First-principles data

Q: What does RPBE//r²SCAN+rVV10 give for the etch step *InBr + Br2(g) → *InBr-Br + Br (on 1 As), where Br is shared with In (Br2 splitting its Br-Br bond; once the site has reacted with 1 Br2) on bare InAs(110) (1.57 nm² cell) (remark: not checked against measurements; a barrierless path may exist; a higher saddle may lie on the way; a lower path may exist; the saddle covers only a later part of the step)?
A: The activation energy referenced to the starting configuration of the path is 0.24 eV and the apparent activation barrier relative to the separated reactants is -1.39 eV.

Q: What does r²SCAN on r²SCAN+rVV10 geometries give for a surface O atom (bonded to O and 3 Hf; 4.7 Å below the adsorbate-free surface's top heavy atom; one of 2 alike) beside reacted ClF3 (split into ClF2 (on Hf) and F (on Hf)) on amorphous HfO2 surface at a coverage of 6.7 F atoms per nm² (at a coverage of 0.84/nm²) (remark: one small patch, and a learned potential made the glass; the surface is metastable, as it has a lower form; other products may be lower; less sure, as electrons probably drifted into a level that the hole pulls down)?
A: The final-state Bader charge of O, including the core-hole charge is -0.42 e.

Task: estimate the RPBE//rev-vdW-DF2 result for Mo(C6H6)(CO)3 adsorbed on the Mo(110) surface precovered with 1.7 × 10^14 C6H6/cm² (slab area 1.75 × 10⁻¹⁴ cm² per cell) (remark: the same calculation in rev-vdW-DF2 missed its lab check on clean surfaces).
Answer: adsorption energy E_ads (negative = bound) -2.34 eV

Task: estimate the optB88-vdW//rev-vdW-DF2 result for the reaction SiH3CH3* → SiH2CH3* + H* on Si-terminated C54-TiSi2(111) precovered with 5.9 I per nm² (1.36 nm² cell) (remark: the same calculation in rev-vdW-DF2 missed its lab check on clean surfaces' barriers; the layer has a lower arrangement that the search missed; the layer rearranges into a higher form than its reference, and a lower one may exist; it binds differently on the clean surface; the clean surface's value is doubtful).
Answer: transition-state destabilization relative to the clean surface, both energies referenced to the gas (positive = less stable) 0.79 eV